crystal  symmetry  system  theory  remark  result
bare TiN(100)  -  reaction SiMe2(nBu)(NMe2) → SiMe2(nBu)* + NMe2* (SiMe2(nBu)(NMe2) = butyl(dimethylamino)dimethylsilane), 1.16 nm² cell  r²SCAN+rVV10  this method missed its lab check on barriers; crowded by its periodic images  activation barrier relative to the adsorbed state 1.34 eV; ETS relative to the separated reactants -0.20 eV
Ru  Fm-3m  Ca on Ru's site at the intrinsic stacking fault on (111)  r²SCAN (VASP)  this method missed its lab check; the reference site may not be converged  change in fault energy per 1% of sites, estimated for a dilute random solid solution 28.0 mJ/m²
Ir(C2H4)2Cp adsorbed on Ir(111)  -  -  detailed balance with unit sticking on r²SCAN+rVV10//rev-vdW-DF2  the same calculation in rev-vdW-DF2 missed its lab check on binding energies  lg(k_des/s⁻¹) at T = 200 °C 4.0; lg(k_des/s⁻¹) at T = 300 °C 6.5; lg(k_des/s⁻¹) at T = 400 °C 8.2
Cu  Fm-3m  Al_Cu–S_Cu defect pair, supercell of 108 sites, pair distance 3.72 Å, ideal sites 3.57 Å apart, 4 shared host neighbours  PBEsol on rescaled r²SCAN geometries  the same calculation in r2SCAN missed its lab check on indium's pairs in Cu and Ag  binding energy (positive for attraction) -0.024 eV
gaseous BCl2(OMe)  -  name: dichloro(methoxy)borane  r²SCAN-D4//ωB97X-D3(BJ)  not checked against measurements  vertical ionization energy 10.86 eV; adiabatic ionization potential 10.69 eV
CNH* on Al-terminated RuAl(100)  -  -  RPBE//rev-vdW-DF2  the same calculation in rev-vdW-DF2 missed its lab check  formation energy relative to CH₄(g), NH₃(g) and H₂(g) 2.62 eV
alpha-Al2O3  R-3c  interstitial Na, charge +1, no free-carrier scattering, averaged over directions  HSE06 (partly with r²SCAN force constants) + T-matrix and Boltzmann transport  the same calculation in r2SCAN missed its lab check on dopants that give free carriers; the defect's scattering is probably a little low  lattice thermal conductivity (LTC) with 1 × 10^17 defects/cm^3 at T = 300 K 37.3 W/m·K; phonon heat conductivity for 1 × 10¹⁸ defects per cubic centimetre at 300 K 37.3 W/m·K; lattice thermal conductivity κl (300 K, 1e19 defects/cm³) 36.6 W/m·K; lattice thermal conductivity κL (300 K, 1e20 defects/cm³) 32.3 W/m·K; κL at 300 K with 1 × 10²¹ defects/cm³ 21.2 W/m·K
SiO₂ on (110)-oriented Si  -  Si atom (bonded to 3 Si at 2.36 to 2.41 Å; 2.1 Å from the defect's centre; 3.2 Å into the Si from the interface) at a Si vacancy (charge -2; 4.8 Å into the Si from the interface) in a stack  PBEsol ΔSCF on HSE06 geometries  atoms' shifts narrowly missed their lab check; one small model of the interface; the frozen core made Si's shifts 12% too large in test molecules  change in the same atom's Si 2p binding energy on introducing the defect -0.90 eV; initial-state contribution to the Si 2p core-level shift relative to the same atom without the defect -0.74 eV; final-state term of ΔEB(Si 2p) relative to the same atom in the defect-free model -0.16 eV
amorphous InGaZnO4 of low density (4.75 g/cm³)  -  O atom (bonded to 1 In and 2 Ga; 2.99 Å from the defect) at interstitial H (charge +1; as a hydroxyl; nearest metals Ga at 2.4 Å, Zn at 2.6 Å, Ga at 3.2 Å, In at 3.2 Å and Ga at 3.4 Å)  HSE06 on r²SCAN geometries  such values missed their lab check; a learned potential made the glass; includes a lasting rearrangement of the glass  oxygen-17 quadrupolar coupling C_Q 3.83 MHz
W(110) (clean surface)  -  reaction Hf(NEtMe)4 → C12H31HfN4* + H* (by C-H scission; Hf(NEtMe)4 = tetrakis(ethylmethylamido)hafnium) at a full inhibitor layer of butanethiol (bound by BuSH → C4H9* + S* + ½ H2; 2.7 per nm²), less one molecule per cell,, 1.48 nm² supercell, gas pressure 10 Pa  transition-state theory on rev-vdW-DF2//r²SCAN+rVV10  not checked against measurements; a product has no bond to the surface, and might desorb; assumes that the H is carried off; with estimated vibrations  lg(r_net / s⁻¹) per site, competing pathways excluded, T = 150 °C 1.3; lg(r_net / s⁻¹) per site, competing pathways excluded, T = 250 °C -0.3; lg(r_net / s⁻¹) per site, competing pathways excluded, T = 350 °C -1.4
NaAuSn  Pnma  r2SCAN-relaxed structure, b < a < c  PBEsol  -  areal ballistic conductance for transport normal to the (111) plane 0.323 ×10¹⁵ S/m²
inward diffusion of H at the Si-terminated IrSi(011) surface  -  axes b < a < c, the most weakly bound atom of an adsorbed layer of 10.2 H atoms/nm² (8 per cell), with the others left on the surface, from its most stable site up to 2.15 Å deep to that 2.15 to 4.3 Å deep  r²SCAN+rVV10 on rescaled rev-vdW-DF2 geometries  not checked against measurements; a whole plane shifted sideways, so it may depend on the slab's size  Ea (overall, without ZPE) 0.47 eV
amorphous In-Ga mixed oxide with a molar In-to-Ga ratio of 1:5  -  Ga atom (bonded to 5 O; 3.21 Å from the defect) at interstitial H (charge -1; as a hydroxyl; nearest metals Ga at 2.3 Å, Ga at 2.4 Å, In at 2.6 Å, Ga at 2.8 Å and Ga at 3.0 Å)  HSE06 on r²SCAN geometries  such values missed their lab check; a learned potential made the glass; metals trap two of the electrons, and in HSE06 such forms are almost never as stable as charge +1; the sign means little, as η is near 1  ⁷¹Ga quadrupolar coupling constant C_Q -14.3 MHz
gaseous NbO2Cl  -  name: chlorodioxoniobium  B2GP-PLYP-D3(BJ)//ωB97X-D3(BJ)  not checked against measurements; spin-contaminated  vertical ionization energy 11.48 eV
gaseous AlCl2(StBu)  -  name: (tert-butanethiolato)dichloroaluminium  binary-encounter-Bethe (BEB) theory on Hartree-Fock orbitals with an ωB97M-V threshold  not checked against measurements  electron-impact total ionization cross section (TICS) at 10 eV 0.105 Å²; electron-impact total ionization cross section (TICS) at 12 eV 0.587 Å²; electron-impact total ionization cross section (TICS) at 15 eV 2.64 Å²; electron-impact total ionization cross section (TICS) at 20 eV 7.88 Å²; electron-impact total ionization cross section (TICS) at 30 eV 15.2 Å²; electron-impact total ionization cross section (TICS) at 50 eV 21.1 Å²
amorphous SiO2 with 4.1 OH per nm²  -  reaction C4H10O3P* + H2 → BuPO3H2 + H* at a full inhibitor layer of butylphosphonic acid (bound by BuPO3H2 + OH* → PC4H10O3* + H2O; 3.4 per nm²), 1.45 nm² cell, gas at 10 Pa  transition-state theory on HSE06-D3(BJ)//r²SCAN+rVV10  r2SCAN+rVV10 missed its lab check on layers' densities and losses; one patch of a glass that a learned potential made; the slab has a lower form  activation energy for reaction out of the adsorbed state from the Arrhenius equation at 250 °C 1.40 eV; log10 of the first-order rate constant for reaction of the adsorbed species, in s⁻¹, at 250 °C -4.3; log kb (base 10, backward reaction, s⁻¹) at 250 °C 3.9; Arrhenius activation energy for product desorption into the gas phase at 250 °C 1.34 eV; 250 °C desorption rate constant of the gaseous product, as log10(k/s⁻¹) 6.5; log10 of the reactive uptake coefficient at 250 °C -17.1